First-principles data

compound, space group, system, method, result
La3AlO, Pm-3m, -, PBEsol+D3(BJ), lowest optical phonon at the zone centre (negative if imaginary) 88.95 cm⁻¹
Ta10CoIr, C2/m, -, HSE06, calculated band gap 0.00 eV
RbBeCl3, Cmc2_1, [001] axis strained uniaxially by +2.4%, PBEsol+D3(BJ), calculated band gap 5.22 eV
cubic CaSiO3 perovskite, -, [001] axis strained uniaxially by +2%, HSE06, "calculated smallest direct gap 6.809 eV; energy relative to the unstrained cell 3.053 meV/atom; uniaxial stress, positive in tension 5.270 GPa"
RuPt, Pmma, -, r2SCAN, density 17.07 g/cm³; mean distance to the nearest neighbour 2.694 Å; lattice constant a 4.426 Å; lattice constant b 2.745 Å; lattice constant c 4.744 Å; mean distance from the Pt site to its 12 nearest neighbours 2.735 Å
Au2BrI, P-42_1m, [110] axis strained uniaxially by -0.5%, PET-MAD-S 1.6+D3(BJ) (machine-learned potential), "energy relative to the unstrained cell 0.044 meV/atom; uniaxial stress, positive in tension -0.097 GPa"
ZnAl2SiN4, Pm, -, PET-MAD-S 1.6+D3(BJ) (machine-learned potential), volume 10.3 Å³ per atom
Ba2GaSi, Amm2, -, HSE06, calculated band gap 0.00 eV
HfTiPdCu, P4mm, -, PBEsol, elastic Debye temperature 334.4 K
Ba2LuAsO6, Fm-3m, -, r2SCAN, formation energy -2.84 eV per atom
Be3Hg2ZnS6, P3m1, "(0001)-plane biaxial strain: -3.6%, cell clamped out of plane", LDA, calculated band gap 0.00 eV
CaGa2B2O7, R32, -, PBEsol, calculated band gap 3.93 eV
Ge4SSe3, R-3m, -, PET-OMat-S (machine-learned potential), bulk modulus 52 GPa
GaTe, R-3m, +1.5% uniaxial strain along [11-20], rVV10, lowest optical phonon at the zone centre (negative if imaginary) 43.91 cm⁻¹
Ca3Cu2Ga, P4/mmm, -, PBEsol, bulk modulus 43 GPa
Mg2Hf4CN, P-3m1, -, SCAN, formation energy -0.76 eV per atom